Simulation summary

Crystal  Symmetry  Method  Remark  ΔE_f [eV/atom]
Ir3Pt  Imm2  revTPSS  doubtful: it includes the strain energy of another functional's geometry  0.16
TaVSi4  P2  PBE  -  -0.46
Li2AgSn  F-43m  PET-OMat-S (machine-learned potential)  -  -0.39
Mg2SnGeO6  R3  PBEsol  -  -2.18
SrCaHfSnO6  F-43m  LAK  doubtful: it includes the strain energy of another functional's geometry  -3.09
CaAg2O2  I4_1/amd  MACE-MPA-0 (machine-learned potential)  -  -1.24
Ba2TiNbS6  P-3m1  LDA  doubtful: it includes the strain energy of another functional's geometry  -1.90
BaMgOS  Cmcm  MACE-MPA-0 (machine-learned potential)  -  -2.22